Formula	Space group	Theory	Result
superfluorous phase B (Mg$_{10}$Si$_3$O$_{14}$F$_4$)	-	r2SCAN	mean onsite force constant of the magnesium atoms 201 N/m; mean onsite force constant of the silicon atoms 621 N/m; mean onsite force constant of the oxygen atoms 276 N/m; mean onsite force constant of the fluorine atoms 149 N/m
monoclinic La$_2$CuFeO$_6$	C2/m	r2SCAN+U and HSE06	strongest infrared line wavenumber 332 cm^-1; IR intensity of the most intense mode 1812 km/mol; IR intensity summed over all modes 10653 km/mol; highest polar longitudinal optical phonon frequency 642 cm^-1